Crystal & Symmetry & System & Functional & Electron affinity [eV] & measured \\
\hline
WMoSe4 & Pmma, #51 & sheet, number of layers: 4 & DFT-LDA & 4.30 & - \\
AlBN2 & - & (11-20) film, thickness ≈ 8 Å, indexed as {110} in the underlying cubic cell & GGA-PBE & 2.56 & - \\
Sn4GeSeTe4 (11-20) surface & R3m, #160 & 8.7 Å thick film & HSE06 hybrid DFT & 3.86 & - \\
Sb4SeS5 & - & sheet & PBE+D3 & 5.06 & - \\
romarchite (SnO) & - & sheet, thickness 1 layer & PBEsol+D3(BJ) & 2.28 & SnO (P4/nmm): electron affinity = 3.8 eV (printed film about 4 nm thick, UPS) \\
orthorhombic Sr2Si (010) surface & Pnma, #62 & 10.3 Å thick film & HSEsol & 2.33 & - \\
BiBr3 & C2/m, #12 & sheet, number of layers: 2 & PBE+D4 & 4.23 & - \\
YAlInN3 & P3m1 & (11-20) surface, 9.7 Å film & rVV10 & 3.50 & - \\
K4SeTe (11-20) surface & R-3m, #166 & 11.1 Å thick film & PBEsol+D3(BJ) & 1.94 & - \\
CdZnSe2 & R3m & (11-20) surface, 4.1 Å film & GGA-PBEsol & 3.68 & - \\
KMgAs (100) surface & P4/nmm, #129 & 11.4 Å thick film & HSE06@PBE & 2.63 & - \\
InGaP2 & Pmn21 & (100) surface, 4.0 Å film & GGA-PBE & 3.66 & - \\